V₂MoO₈ in P1 / HSE06 / calculated smallest direct gap 4.31 eV
Cs₃LiSn₄ in Cmc2₁ / HSE06 / calculated smallest direct gap 1.38 eV
LaTeI in Pnma / HSE06 / calculated smallest direct gap 2.22 eV
Li₂MgZnP₂ in R3m / HSE06 / calculated smallest direct gap 2.51 eV / mass density 2.73 g/cc / ΔE vs. competing phases 13 meV atom⁻¹
Li₂MnCrO₄ in C2/c / HSE06 / calculated smallest direct gap 3.36 eV / mass density 4.32 g/cc
SrYbF₄ in I4₁/amd / HSE06 / calculated smallest direct gap 2.14 eV
RbY₂AsS₂ in P3̄m1 / HSE06 / calculated smallest direct gap 2.33 eV
LiNbO3-type MnTiO₃ / HSE06 / calculated smallest direct gap 3.18 eV
RbAlF₄ in P4/mmm / HSE06 / calculated smallest direct gap 9.83 eV
RbKO in R3̄m / vdW-DF3-opt2 / calculated smallest direct gap 1.77 eV
BaBeB₂O₅ in P2₁ / HSE06 / calculated smallest direct gap 4.22 eV
CdCl2-type CdBr₂ / HSE06 / calculated smallest direct gap 4.21 eV; vs observed: band gap 4.5 eV
Mg2ZnN2 in I4/mmm / HSE06 / calculated smallest direct gap 3.27 eV
TlAcSe₂ in Fm3̄m / HSE06 / calculated smallest direct gap 2.23 eV
LiBaVS₄ in P4/nbm / PBE / calculated smallest direct gap 1.60 eV
MgCdTe₂ in P4̄m2 / HSE06 / calculated smallest direct gap 2.28 eV / mass density 4.68 g/cc / ΔE vs. competing phases 3 meV atom⁻¹